DFT results

formula & space group & system & functional & remark & result \\
\hline
SrPb & Cmcm, #63 & r2SCAN-relaxed structure, c < a < b & r2SCAN + Boltzmann transport with a constant mean free path & this method missed its lab check; so anisotropic that a polycrystal's value can lie far from the mean & apparent carrier concentration from the magnitude of the mean Hall coefficient at 295 K 0.604 ×10²² cm⁻³; Hall mobility per nanometre of carrier mean free path (T = 295 K) 2.81 cm²/(V s) \\
a-InGaZnO (In:Ga:Zn = 4:1:1) & - & O atom (bonded to 2 In and 1 Ga; 3.51 Å from the defect) at an O vacancy holding two H (charge +2; as one H on metal and a hydroxyl; the missing O was bonded to 2 In, 1 Ga and 1 Zn; nearest metals In at 1.6 Å, Ga at 2.4 Å, In at 2.5 Å, Zn at 2.8 Å and In at 3.7 Å) & r²SCAN & not checked against measurements; a learned potential made the glass; without the cell's charged background, about 0.2 eV higher per unit of positive charge; with the core hole its sign may differ & initial-state ΔBE(O 1s) vs. the O mean in the defect-free film 0.01 eV; O 1s binding energy shift in the initial-state approximation, relative to the same atom without the defect -0.30 eV \\
amorphous In-Zn oxide (In:Zn = 2:1) & - & O atom (neighbours Zn at 2.10 Å (which has 4 O), In at 2.13 Å (5 O), In at 2.15 Å (6 O), In at 2.21 Å (6 O)), defect-free, quenched sample 2 & LAK ΔSCF on r2SCAN geometries & not checked against measurements; a learned potential made the glass & oxygen 1s core-level binding energy minus its mean value in the film without defects 0.22 eV \\
WF$_6$ on the (0001) face of low-quartz SiO$_2$ bearing 9.7 geminal silanol groups per nm² & - & molecular adsorption, coverage 0.70 nm⁻² & r2SCAN+rVV10 & - & net charge of the adsorbed species by Bader partitioning -0.02 e; shift in the local vacuum level above the surface upon adsorption -0.05 eV \\
the reaction Ni(PF3)4(g) + SiH2I2(g) → NiSi(s) + 4 PF3(g) + 2 HI(g) & - & - & rev-vdW-DF2 & this method missed its lab check, putting depositions too far uphill & reaction energy without zero-point or thermal corrections 2.03 eV; free energy change of the reaction at 200 °C, 1 bar of each gas -1.09 eV; free energy change of the reaction at 300 °C, 1 bar of each gas -1.66 eV; free energy change of the reaction at 400 °C, 1 bar of each gas -2.23 eV \\
gas-phase dissociative ionization e⁻ + PMe2 → PMe⁺ + CH3 + 2 e⁻ & - & - & r2SCAN-D4//ωB97X-D3(BJ) & not checked against measurements & reaction threshold energy from thermochemistry at 0 K 11.68 eV \\
C at the Σ3 (112)[1-10] symmetric tilt grain boundary in fcc Rh & - & 1.41 solute atoms per nm² & GGA-PBEsol & the same calculation in r2SCAN missed its lab check & most negative segregation energy among the sites, from the most stable site in bulk Rh (negative = attractive) -0.55 eV \\
clean Ru(0001) surface & - & surface Ru atom (bonded to H and 9 Ru; level with the adsorbate-free surface's top heavy atom; one of 2 alike) beside reacted MeSH (split into CH3S (on Ru) and H (on Ru)), surface coverage 0.99 nm⁻² & PBEsol ΔSCF on r2SCAN+rVV10 geometries & its lab check passed, but had no case like this; other products may be lower & E$_B$(Ru 3d5/2) (E$_F$ = 0, calibrated to one experimental line) 279.69 eV; ΔE$_B$(Ru 3d5/2) relative to the substrate line -0.30 eV \\
β-Si3N4(0001) with 6.0 OH and 6.0 NH per nm² & - & reaction O-H* + HfCl4 → O-HfCl3* + HCl at a full inhibitor layer of (dimethylamino)trimethylsilane (bound by SiMe3(NMe2) + H* → SiC3H9* + C2H7N; 2.0 per nm²), 1.50 nm² cell & optB88-vdW//r2SCAN+rVV10 & not checked against measurements; the slab has a lower form & overall reaction energy, separated reactants to separated products 0.50 eV \\
one N atom replacing one O atom in amorphous In-Ga-Zn oxide (In:Ga:Zn atomic ratio 1:3:2) & - & O site, original bond lengths 1.84 Å (Ga), 1.88 Å (Zn), 2.22 Å (In) & DD-PBE0 & a learned potential made the glass; not checked against measurements, and a related check on crystals missed; one site in one model & (+/-) charge transition level below the CBM 2.05 eV; (+/-) charge transition level above the VBM 2.02 eV \\
bare Mo(110) & - & Mo(CO)6 adsorbed on a full inhibitor layer of hexafluoroacetylacetone (enol) (bound by Hhfac → C5HO2F6* + ½ H2; 2.6 per nm²), 1.54 nm² cell, gas at 10 Pa & transition-state theory on optB88-vdW//r2SCAN+rVV10 & not checked against measurements; with estimated vibrations & log10 of the equilibrium fractional coverage of the molecular (non-dissociated) precursor state at 250 °C, ignoring its reactions -8.0 \\
TiN (100), bare & - & reaction [CH3O]* + RuCp2 → C5H5* + [CH3O]Ru(C5H5)* (RuCp2 = bis(cyclopentadienyl)ruthenium) at a full inhibitor layer of trimethoxy(propyl)silane (bound by Si(nPr)(OMe)3 → SiC5H13O2* + CH3O*; 1.7 per nm²), less one molecule per cell,, lateral cell area: 1.78 nm² & r2SCAN+rVV10 & not checked against measurements & reaction energy with the products still adsorbed, referenced to the separated reactants 0.69 eV; overall reaction energy, separated reactants to separated products 2.66 eV \\